Calculated properties

Formula; Case; Theory; Remark; Result
molybdenum (110) surface with half a monolayer of oxygen adsorbed in three-fold hollows in a (2×1) pattern; reaction H2O → OH* + H* (dissociative adsorption), 1.12 nm² cell; transition-state theory on RPBE//r2SCAN+rVV10; r2SCAN+rVV10 missed its lab check on barriers; log10 r (r in s⁻¹ per free site), from the gas phase at 1 Torr and 400 °C -0.3
initially clean AlN(101̄0) after adsorption of 6.5 F atoms per nm²; removal of one surface atom as AlF3(g), 0.93 nm² cell; rev-vdW-DF2//r2SCAN+rVV10; "not checked against measurements; a rebuilt layer, which a real surface needn't reach; an upper bound"; ΔE_rem (minimum over sites found, any ligands supplied by the surface) 6.94 eV
reaction AlH(N(CH3)2)2* → Al(N(CH3)2)2* + H* on Al/Sc-terminated Al3Sc(111); -; harmonic transition-state theory on rev-vdW-DF2; this method missed its lab check on barriers; "base-10 logarithm of the forward reaction rate constant in s⁻¹ at 200 °C 10.2; base-10 logarithm of the forward reaction rate constant in s⁻¹ at 300 °C 10.8; base-10 logarithm of the forward reaction rate constant in s⁻¹ at 400 °C 11.2; log10 of the reverse rate constant in s⁻¹ at 300 °C, per site at unit coverages 9.1; log10 of the reactive uptake coefficient per gas-surface collision at T = 300 °C 0.0"
gas-phase reaction V(NtBu)(NH2)3 → V(NtBu)(NH2)2 + NH2; -; r2SCAN-D4//PBE0-D3(BJ); not checked against measurements; DH_298 (bond dissociation enthalpy) 319.8 kJ mol⁻¹
Mo-for-Hf substitution in a freestanding 1T-phase HfSe₂ monolayer; -; r2SCAN+rVV10 + SOC; "depends on the cell's size; such values missed their lab check"; "transition level (+2/0) above Ev -0.69 eV; transition level (+2/0) below Ec 1.47 eV; charge-state transition energy E(+2/0) on the absolute vacuum scale -6.40 eV"
glassy Ga₂O₃; "O atom (bonded to 4 Ga; 2.69 Å from the defect) at an O vacancy (charge 0; the missing O was bonded to 3 Ga; nearest metals Ga at 1.5 Å, Ga at 1.7 Å, Ga at 2.0 Å, Ga at 2.8 Å and Ga at 3.1 Å)"; HSE06 on r2SCAN geometries; "such values missed their lab check; a learned potential made the glass"; C_Q (e²qQ/h) of ¹⁷O 3.08 MHz
gas-phase reaction Ti(MeCp)(OiPr)3 → Ti(MeCp)(OH)(OiPr)2 + propene; -; ωB97M(2)//PBE0-D3(BJ); not checked against measurements; ΔrH(298 K) 78.1 kJ mol⁻¹
Ru(0001)-(1×1)-H with H in all fcc hollows; "Zr atom (in C11H24N3Zr, which has no bond to the surface; bonded to 3 N and 5 C) of reacted ZrCp(NMe2)3 (turned into C11H24N3Zr (with H from the slab, with no bond to the surface)), coverage 0.99 per nm²"; RPBE ΔSCF on r2SCAN+rVV10 geometries; "its lab check passed, but had no case like this; its calibration, in a metal, may not carry over; other products may be lower; a charge-transfer final state, so the main line may lie higher; less sure for a transition metal in a compound"; Fermi-referenced Zr 3d5/2 XPS binding energy calibrated to a single measured peak 181.09 eV